DFT results

Within HSE, a neutral interstitial copper atom in In6ReO12 (R-3, rhombohedral) (38-atom cell) (remark: doubtful) is found to have a calculated widest DOS gap near the Fermi level EF of 1.116 eV.

Bi substituting for Te in AgCuAl2Te4 (I-4) (1 in 16) was studied in SOGGA (remark: doubtful: it includes the strain energy of another functional's geometry), where its energy of substitution equals 1.6 eV.

YbMgSn (P-62m) was studied in r²SCAN, where its volume equals 26 Å³/atom.

Within HSE, tin on the antimony site (site 1 of 4) in Al7P2AsSb4 (R3m, rhombohedral) (1 in 16) (remark: doubtful: differences from other cells or methods may come from unequal k-meshes, smearings or other settings) is found to have a calculated widest DOS gap near the Fermi level EF of 0.562 eV.

The (110) surface of Fe3CoNi (P4mm) (6.9 Å film) was studied in HSE, where its magnetic moment per atom equals 2.4 μB/atom.

Cu7Al (R-3m) was studied in GGA-PBEsol, where its volume equals 12 Å³/atom.

Bromine on a lattice site in diamond-cubic Ge (Fd-3m, cubic) (1 in 54) was studied in PET-OMat-S+D3(BJ) (machine-learned potential), where its energy of substitution equals 1.6 eV.

Ba2La4As3N2 (I4/mmm) was studied in GGA-PBEsol, where its wavenumber of the lowest-lying optical phonon at the Brillouin zone centre (negative if imaginary) equals 37.69 1/cm.

A neutral ruthenium vacancy in RuCo2Ni (P4/mmm, tetragonal) (32-atom cell) was studied in r²SCAN+rVV10, where its mean density of states in a window of roughly ±0.4 eV centred on EF equals 0.870 states/eV per atom, its spin polarisation of the electronic states near the Fermi level equals -36.79 %, its M_tot per cell equals 47.2 μ_B and its largest local spin magnetic moment μ_spin equals 2.081 μ_B.

Within r²SCAN, the (110) surface of MgHfIr2 (Fm-3m) (4.5 Å film) (remark: doubtful) is found to have a workfunction of 4.4 eV.

Within r²SCAN+rVV10, RhNiP (P4/nmm) is found to have a volume of 12 Å³/atom.

Within GGA-PBEsol, the (010) surface of BaZnIn (C2/m, monoclinic) (10.0 Å film) is found to have a mean NN distance of 2.915 Å, a z_max − z_min of the slab's atomic positions of 7.880 Å and a separation of the closest pair of atoms of 2.501 Å.

Within GGA-PBEsol, a neutral Cu vacancy (next to 10 Cu and 2 Sn) in Cu8Sn (I4/mmm) (27-atom cell) is found to have a mean density of states in a window of roughly ±0.4 eV centred on EF of 0.313 states/eV per atom.

TiNi2CuAl2 (Amm2, orthorhombic) was studied in r²SCAN+rVV10 (remark: doubtful: it includes the strain energy of another functional's geometry), where its formation energy per atom equals -0.4 eV per atom.

The (010) surface of In6AsSb5 (Amm2, orthorhombic) (8.9 Å film) was studied in GGA-PBEsol, where its mean NN distance equals 2.850 Å, its z_max − z_min of the slab's atomic positions equals 6.215 Å and its separation of the closest pair of atoms equals 2.686 Å.

Gold on the silver site (site 1 of 4) in Ag5Al7 (Pm, monoclinic) (1 in 10) was studied in SevenNet-l3i5 (machine-learned potential), where its energy of substitution equals -0.4 eV.

A neutral gallium vacancy (5-fold site) in CaIrGa3 (I4mm, tetragonal) (25-atom cell) was studied in OFR2, where its mean density of states in a window of roughly ±0.4 eV centred on EF equals 0.469 states/eV per atom.

Within PBEsol+DMFT, nickel on the platinum site in CrPt4PdP (P4/mmm, tetragonal) (1 in 16) is found to have a maximum dynamically screened moment of a d shell in the paramagnetic state of 3.762 μ_B and a highest instantaneous on-site magnetic moment of the d electrons of 3.952 μ_B.

The (110) surface of AgAuPdSn (F-43m, cubic) (9.2 Å film) was studied in PET-OMat-S (machine-learned potential) (remark: doubtful: the cells may differ in a second way, such as a distortion that only some of them made, so their differences needn't come from the stated change), where its surface energy σ equals 0.6 J m⁻².

Within GGA-PBEsol, magnesium on the lithium site in Li2VGeO5 (P4/nmm, tetragonal) (25% Mg) is found to have a M_tot per cell of 3 μ_B and a largest local spin magnetic moment μ_spin of 1.066 μ_B.

Within TM, a neutral W vacancy (site 1 of 3) in W2Se3Te (P-6m2) (36-atom cell) (remark: doubtful: the moment doesn't fit the electron count, so bands are partly filled on this k-mesh) is found to have a calculated occupied-unoccupied gap of 0.000 eV.

The (100) surface of Al5P2AsSb2 (Imm2, orthorhombic) (6.1 Å film) was studied in HISS+SOC, where its calculated minimum direct band gap equals 1.047 eV.

The (110) surface of TaNb3Ru4 (P4/mmm, tetragonal) (10.7 Å film) was studied in HSE12s, where its workfunction equals 4.6 eV.

The (11-20) surface of Ba2AuCuAs2 (P-6m2, hexagonal) (11.0 Å film) was studied in HSE, where its calculated minimum direct band gap equals 0.523 eV.